Computed values

According to r²SCAN+rVV10//rev-vdW-DF2, the reaction CH2CH* + O* → C2H2* + OH* on Ru(10-11) (remark: not checked against measurements) has a reaction energy relative to isolated adsorbed species, without coadsorbate interactions of -0.17 eV.

At the rev-vdW-DF2 level, the reaction Al(CH3)3F* + MoOF3* → Al(CH3)2F* + MoO(CH3)F3* on Mo(110) (remark: this method puts whole depositions too far uphill; a pose with a barely broken bond is lower) shows a reaction energy relative to isolated adsorbed species, without coadsorbate interactions of -0.39 eV.